We ran DFT (r2SCAN) on an As dangling bond (backed by one Al, one Ga and one In) with added OH near the interface of Al2O3 on As-terminated In0.5Ga0.5As(001) (0.8 Å into the In0.5Ga0.5As from interface 2, the lower As-terminated (001) face of In0.5Ga0.5As against Al2O3) (remark: one site in one model; one charge is only metastable; a lower structure may be missing; the passivant also bonds to other atoms; the passivant doesn't stay bonded at the defect; the defect moves or rebonds away from this site; a nearby site is lower; a lower state of another sort isn't counted; the same calculation in HSE06 missed its lab check) and found that its trap energy E_T − E_V for the 0/-1 transition, with respect to the In0.5Ga0.5As valence band is -0.15 eV.